Computed values

Calculations on the gas-phase oxidative addition Ru(cymene) + H2S → RuH(cymene)(SH) (cymene: p-cymene) with ωB97X-D3(BJ) (ωB97X-V for some structures) yield a S(TS) − S(separated reactants) at 298 K and 1 bar on the triplet path of -143.1 J/(mol K) and a ZPE(TS) − ZPE(separated reactants) for the triplet channel of 6.0 kJ/mol.
Calculations on the protolytic elimination of HCl from RuCl4 + HCOOH to form Ru(HCOO)Cl3 in the gas phase with ωB97X-D3(BJ) (remark: a ground state's spin is unsure) yield a S(TS) − S(separated reactants) at 298 K and 1 bar on the triplet path of -159.3 J/(mol K) and a ZPE(TS) − ZPE(separated reactants) for the triplet channel of -6.1 kJ/mol.